Simulation summary

cubic Sc₃PbC in No. 221
functional: DFT (r2SCAN)
dip position in the reflection spectrum: 440 nm
dip reflectance: 41 %

hexagonal CaLaNi₆Pt₂B₂ in No. 191
functional: DFT (r2SCAN)
remark: metallic, and in good metals electrons carry most of the heat
B/G ratio: 2.32
longitudinal sound velocity: 5.19 km s⁻¹
speed of sound (transverse waves): 2.72 km s⁻¹
average sound velocity: 3.04 km s⁻¹
characteristic Debye temperature Θ: 380 K
κ_min: 1.0 W m⁻¹ K⁻¹

monoclinic GaHPo in No. 8
functional: r2SCAN+rVV10
energy above the convex hull: 30 meV atom⁻¹
atomization energy per atom: 2.74 eV per atom
volumetric mass density: 5.65 g cm⁻³
formation energy with SOC: -0.080 eV per atom

rhombohedral LaMg₂Au₂Sn₂ in No. 166
functional: DFT (r2SCAN)
C11: 159 GPa
C12: 52.1 GPa
C13: 39.9 GPa
C33: 101 GPa
C44: 25.5 GPa
C14: 29.4 GPa

BaHo4Si5O17 in P21/m
functional: DFT (r2SCAN)
n(Ba 5p) per atom summed over filled states: 5.9
centre of gravity of the occupied Ba 5p states with respect to the top of the valence band: -10.31 eV
n(Ho 5d) per atom summed over filled states: 1.2
centre of gravity of the occupied Ho 5d states with respect to the top of the valence band: -2.79 eV
n(Si 3p) per atom summed over filled states: 0.9
centre of gravity of the occupied Si 3p states with respect to the top of the valence band: -3.91 eV

Hf2InSb3 in P-4m2
functional: DFT (r2SCAN)
remark: metallic, and in good metals electrons carry most of the heat
B/G ratio: 1.86
longitudinal sound velocity: 4.08 km s⁻¹
speed of sound (transverse waves): 2.28 km s⁻¹
average sound velocity: 2.54 km s⁻¹
characteristic Debye temperature Θ: 264 K
κ_min: 0.58 W m⁻¹ K⁻¹

Zr4Ru7P6 in Im-3m
functional: DFT (r2SCAN)
dip position in the reflection spectrum: 580 nm
dip reflectance: 47 %

Ga-1212 (Sr₂PrCu₂GaO₇)
functional: r2SCAN shifted to the HSE06 gap
n_∞: 2.13
ε_∞: 4.52
optical constant n at 589 nm: 2.26
Δn(λ → ∞): 0.305
optical birefringence at 589 nm: 0.437
Abbe number (ν_d): 9.1

monoclinic LiTl₂ScBr₆ in No. 14
functional: r2SCAN+rVV10
energy above the convex hull: 2 meV atom⁻¹
atomization energy per atom: 3.47 eV per atom
volumetric mass density: 5.42 g cm⁻³
formation energy with SOC: -1.485 eV per atom

orthorhombic Cu₉Ag in No. 47
functional: DFT (r2SCAN)
density of states at the Fermi level: 0.28 per eV per atom

tetragonal Nb₆CrRh in No. 139
functional: DFT (r2SCAN)
heat of formation: -0.1 eV per atom

hexagonal YMgPt₂P₂ in No. 194
functional: DFT (r2SCAN)
L*: 73
colour parameter a*: 6
yellowness (b*): 18
colour coordinate C* (CIELAB): 19

orthorhombic SrAmO₄ in No. 57
functional: DFT (r2SCAN)
spontaneous magnetization: 0.40 T

monoclinic Y₄Pt₂Zn₅ in No. 10
functional: DFT (r2SCAN)
n(Y 4d) per atom summed over filled states: 2.4
band center ε_4d − E_F of occupied Y states: -2.27 eV
n(Pt 5d) per atom summed over filled states: 9.0
band center ε_5d − E_F of occupied Pt states: -3.71 eV
n(Zn 3d) per atom summed over filled states: 10
band center ε_3d − E_F of occupied Zn states: -7.29 eV

monoclinic Ba₅In₂ in No. 15
functional: DFT (r2SCAN)
n(Ba 5p) per atom summed over filled states: 6.0
band center ε_5p − E_F of occupied Ba states: -14.36 eV
n(In 5s) per atom summed over filled states: 1.7
band center ε_5s − E_F of occupied In states: -4.75 eV
n(In 5p) per atom summed over filled states: 3.5
band center ε_5p − E_F of occupied In states: -0.59 eV

orthorhombic Cu₁₁P₃ in No. 38
functional: DFT (r2SCAN)
n(Cu 3d) per atom summed over filled states: 9.7
band center ε_3d − E_F of occupied Cu states: -3.46 eV
n(P 3p) per atom summed over filled states: 4.2
band center ε_3p − E_F of occupied P states: -5.05 eV

trigonal LaMgPd₂Ga₂ in No. 164
functional: DFT (r2SCAN)
n(Ga 4s) per atom summed over filled states: 1.3
band center ε_4s − E_F of occupied Ga states: -6.43 eV
n(Ga 4p) per atom summed over filled states: 2.4
band center ε_4p − E_F of occupied Ga states: -2.41 eV

orthorhombic NaAm(CO₃)₂ in No. 26
functional: DFT (r2SCAN)
electron effective mass along the a axis: 3.2 m_0
effective mass of electrons along the crystallographic c axis: 32 m_0

monoclinic TiTa₂W₈ in No. 12
functional: DFT (r2SCAN)
ratio of absorption cross-section to particle volume for a small sphere suspended in water at wavelengths of 400 to 700 nm: 12 μm²/μm³
ratio of absorption cross-section to particle volume for a small sphere suspended in water at wavelengths of 700 to 1350 nm: 4.3 μm²/μm³

tetragonal BaSrAg₂O₄ in No. 139
functional: DFT (r2SCAN)
mean Bader basin volume V_Bader of Ag: 17.4 Å^3
mean Bader basin volume V_Bader of Ba: 21.5 Å^3
mean Bader basin volume V_Bader of Sr: 17.0 Å^3
mean Bader basin volume V_Bader of O: 13.3 Å^3

V8N in P42/mnm
functional: DFT (r2SCAN)
mean Bader basin volume V_Bader of V: 12.7 Å^3
mean Bader basin volume V_Bader of N: 9.6 Å^3

tetragonal ZrTiO₄ in No. 88
functional: DFT (r2SCAN)
shortest Ti–O bond length: 1.85 angstrom
shortest Zr–O bond length: 2.14 angstrom

triclinic In₂CrSnCl₆ in No. 2
functional: r2SCAN+U+rVV10
magnetic moment: 0.0 μB per atom

orthorhombic CaMgTe₂ in No. 59
functional: hybrid DFT (HSE06)
theoretical E_gap: 2.2 eV